{"compound": "a free-standing (100) film of 6 cation layers cut from anatase (I41/amd) TiO2", "system": "bare", "method": "one-shot HSE06 on r2SCAN+rVV10 orbitals and geometries", "remark": "not checked against measurements; one-shot gaps come out too wide in this compound; the k-mesh can miss a band edge", "E_vac − E_CBM averaged over both faces [eV]": 3.92, "calculated band gap (counting any surface states) [eV]": 4.20}
{"compound": "a-SiO₂ surface at a coverage of 4.1 OH/nm²", "system": "band of the antisymmetric Si-Cl stretch of Cl bonded to Si (3 modes per cell) at the reacting site after the step O-H* + Si2Cl6 → O-Si(SiCl3)Cl2* + HCl (SiCl3 = trichlorosilyl), in-plane cell area of 1.5 nm²", "method": "PBEsol", "remark": "one small patch, and a learned potential made the glass; the product may have lower forms", "d_avg of the bonds involved in the stretching mode [Å]": 2.042}
{"compound": "clean (1̄11) surface of monoclinic HfO₂", "system": "one impact of a neutral 5 eV F atom, θ = 0° from the surface normal, impact parameter b = 0.80 Å (O, depth 1.2 Å) and 1.59 Å (Hf, depth 1.2 Å), T_slab = 0 K, depth = 0 at the topmost host atom, negative above", "method": "r2SCAN molecular dynamics", "remark": "one trajectory, not a mean", "distance between the projectile and the closest atom at time 1.2 fs [Å]": 3.37, "distance between the projectile and the closest atom at time 9.8 fs [Å]": 2.93, "distance between the projectile and the closest atom at time 18.2 fs [Å]": 2.51, "distance between the projectile and the closest atom at time 26.6 fs [Å]": 1.98, "distance between the projectile and the closest atom at time 35.6 fs [Å]": 1.59, "distance between the projectile and the closest atom at time 41.1 fs [Å]": 1.67}
{"compound": "H-covered Si0.75Ge0.25(001)-2×1", "system": "reaction H* + H* → H2(g) (recombinative desorption) at the two atoms of one dimer (Si-H and Si-H), 2.41 nm² cell", "method": "r2SCAN+rVV10", "remark": "not checked against measurements; one random arrangement of the alloy", "ΔE_rxn (separated products) [eV]": 2.18, "reaction energy with products still adsorbed [eV]": 2.14, "ΔE_des of the gaseous product [eV]": 0.04}
{"compound": "zinc blende Si₀.₅Ge₀.₅", "space_group": "F4̄3m", "system": "Fe-for-Si substitution, atomically ordered alloy, net magnetization 5 μB/cell (q = -1), 4 μB/cell (q = -2)", "method": "r2SCAN", "remark": "one charge would lose its carrier to a band; such values missed their lab check", "E_rel (q = -1, from the q = -2 geometry) [eV]": 0.05, "Huang–Rhys factor in charge state -1, starting from the geometry of charge state -2": 2.1, "effective mode energy in charge state -1, one-dimensional -1/-2 configuration coordinate [meV]": 23, "E_rel (q = -2, from the q = -1 geometry) [eV]": 0.05, "Huang–Rhys factor in charge state -2, starting from the geometry of charge state -1": 2.1, "effective mode energy in charge state -2, one-dimensional -1/-2 configuration coordinate [meV]": 23}
{"compound": "SiH3(NMe2) adsorbed on bare β-Ga2O3(010)", "system": "intact molecule, surface coverage 0.73 nm^-2", "method": "r2SCAN+rVV10", "remark": "not checked against measurements; the surface is metastable, as it has a lower form; at best metastable, as a reacted form is lower in r2SCAN+rVV10", "adsorption energy E_ads (negative = exothermic) [eV]": -2.58}
{"compound": "the gas-phase abstraction AlH(CH3)2 + CH3 → Al(CH3)2 + CH4", "method": "CCSD(T)//ωB97X-D3(BJ)", "remark": "the same calculation in ωB97M-V missed its lab check on activation energies", "activation enthalpy at 298 K relative to the separated reactants on the doublet surface [kJ mol⁻¹]": 13.8}
{"compound": "gaseous Rh(MeCp)(C4H6)", "system": "C4H6: butadiene", "method": "ωB97M-V//PBE0-D3(BJ)", "electronic ground-state spin multiplicity": 1}
{"compound": "N₂O adsorbed at the fluorinated (1̄11) face of monoclinic ZrO₂, 18.0 F per square nanometre", "system": "intact molecule, surface coverage 0.75 nm^-2", "method": "r2SCAN+rVV10", "remark": "not checked against measurements; the surface is metastable, as it has a lower form", "adsorption energy E_ads (negative = exothermic) [eV]": -0.38}
{"compound": "gas-phase ion-pair formation e⁻ + TeMe(SMe) → TeMe⁺ + SMe⁻ + e⁻", "method": "PBE0-D3(BJ)//ωB97X-D3(BJ)", "remark": "not checked against measurements", "thermochemical onset at 0 K [eV]": 8.79}
{"compound": "reaction Ru(EtCp)(dmpd)* → Ru(CH3C(CH)CHC(CH2)CH3)(EtCp)* + H* on Ru(0001) precovered with 1.3 (EtCp) per nm²", "system": "1.59 nm² cell, dmpd: 2,4-dimethylpentadienyl", "method": "optB88-vdW//rev-vdW-DF2", "remark": "the same calculation in rev-vdW-DF2 missed its lab check on clean surfaces' barriers; the barrier may be too high, as the path starts above the reactants' lowest state; any barrier to entering the layer is left out", "ETS relative to the gas-phase reactant [eV]": -0.40}
{"compound": "SiH₃ on clean NiSi(010) (Pnma setting, b the shortest axis)", "system": "coverage 0.89 per nm², reacted: split into SiH2 (on Ni and Si) and H (on Si), 1 Si-H bond opened", "method": "RPBE", "remark": "not checked against measurements; the thin slab distorts; the surface is metastable, as it has a lower form; other products may be lower", "E_ads for reactive adsorption from the gas phase (negative if exothermic) [eV]": -2.56}
{"compound": "hydroxylated (11̄02) surface of α-Al₂O₃ with OH coverages of 4.1 nm⁻² (terminal) and 4.1 nm⁻² (bridging)", "system": "surface O atom (bonded to H and Al, and to Hf of the adsorbate; 0.1 Å above the adsorbate-free surface's top heavy atom; one of 2 alike) beside the adsorbed product of the step O-H* + HfCl4 → O-HfCl3* + HCl, surface coverage 0.82 nm⁻²", "method": "r2SCAN+rVV10", "remark": "the product may have lower forms", "internuclear distance of the oxygen-hydrogen bond [Å]": 0.97, "internuclear distance of the oxygen-aluminum bond [Å]": 1.86, "d(O–Hf_ads) [Å]": 2.11}
{"compound": "interstitial N₂ in a-InGaZnO with In:Ga:Zn = 5:1:3", "system": "at a site beside a void where it rests at charge 0 as an N2 molecule, with N bonded to Zn at 2.18 Å, and N bonded to In at 2.53 Å, Fermi level at the conduction band minimum, against N2 gas", "method": "HSE06 (relaxed in HSE06)", "remark": "a learned potential made the glass; not checked against measurements; without dispersion; one site in one model", "E^f (q = 0) [eV]": 1.80}
{"compound": "isolated system of one neutral aluminum atom and one neutral cadmium atom", "system": "head-on impact, CM-frame energies, lowest electronic state obtained", "method": "scalar-relativistic MP2", "remark": "not checked against measurements", "r_min at 1 eV [Å]": 2.109, "r_min at 3 eV [Å]": 1.886, "r_min at 10 eV [Å]": 1.586, "r_min at 30 eV [Å]": 1.292, "r_min at 100 eV [Å]": 1.011, "r_min at 300 eV [Å]": 0.775}
{"compound": "wurtzite ZnO", "space_group": "P6₃mc", "system": "Rh-for-Zn substitution, spin magnetic moments of 1 and 2 μB in charge states +2 and +1, respectively", "method": "r2SCAN", "remark": "such energies were too low in their lab check", "vertical optical emission energy, conduction band to defect, charge +2 before capture [eV]": 0.32, "vertical photoionization energy for hole emission from charge state +2 [eV]": 0.94}